Calculated properties

r2SCAN+rVV10 run on clean Cu(111) surface, reaction Al(iBu)3 → Al(iBu)2* + iBu* (Al(iBu)3 = triisobutylaluminium), 1.48 nm² surface unit cell (remark: not checked against measurements) finished: ΔE_rxn (separated reactants → adsorbed products) = -1.92 eV
r2SCAN+rVV10 run on bare Ru(0001), reaction HfCl4 → HfCl3* + Cl* at a full inhibitor layer of 1,3-diisopropylimidazol-2-ylidene (bound by IiPr → C9H15N2* + ½ H2; 1.9 per nm²), less one molecule per cell,, 1.57 nm² cell (remark: not checked against measurements) finished: ETS − E(separated reactants) = -3.15 eV, activation barrier relative to the adsorbed state = 0.12 eV, transition-state energy difference between the inhibited and uninhibited surfaces (inhibited − uninhibited, each at its best site) = -0.33 eV, ΔE_rxn (separated reactants → adsorbed products) = -3.23 eV
r2SCAN+rVV10 run on clean TiN(100), reaction CCTBA → Co2(CO)6* + C6H10* (CCTBA = dicobalt hexacarbonyl tert-butylacetylene) at a full inhibitor layer of aniline (bound by aniline → C6H6N* + ½ H2; 4.5 per nm²), less one molecule per cell,, 1.78 nm² surface unit cell (remark: not checked against measurements; from a constrained structure, not a true saddle; its electronic state is in doubt; the inhibitors move aside, over an unknown barrier) finished: ETS − E(separated reactants) = 4.29 eV, activation barrier relative to the adsorbed state = 5.15 eV
optB88-vdW//r2SCAN+rVV10 run on amorphous HfO2 surface with an OH density of 6.7 nm⁻² and chemisorbed O-MoH(C5H5)2* formed when MoCp2H2 reacts at O-H* and releases H2, reaction MoH(C5H5)2* + H2 → MoH2(C5H5)2* + H* (with that H on an atom that held the fragment), 1.19 nm² surface unit cell (remark: not checked against measurements; one patch of a glass that a learned potential made; the saddle may be that of another motion) finished: ETS − E(separated reactants) = 1.02 eV